Calculations on the reaction Hf(NMe2)4 → C8H23HfN4* + H* (by C-H scission; Hf(NMe2)4 = tetrakis(dimethylamido)hafnium) at a full inhibitor layer of 1-octanethiol (bound by OctSH → C8H17S* + ½ H2; 6.1 per nm²), less one molecule per cell, on bare W(110) (1.48 nm² cell, gas at 10 Pa) with transition-state theory on r²SCAN+rVV10 (remark: not checked against measurements; from a constrained structure, not a true saddle; the inhibitors move aside, over an unknown barrier; with estimated vibrations) yield an Arrhenius activation energy for reaction from the adsorbed state (250 °C) of 4.83 eV, a log10 of the prefactor of the reaction from the adsorbed state in s⁻¹ at 250 °C of 8.5, a log k (base 10, k in s⁻¹) for the surface reaction from the adsorbed state at 250 °C of -38.0 and a log10 of the reactive sticking coefficient at 250 °C of -52.7.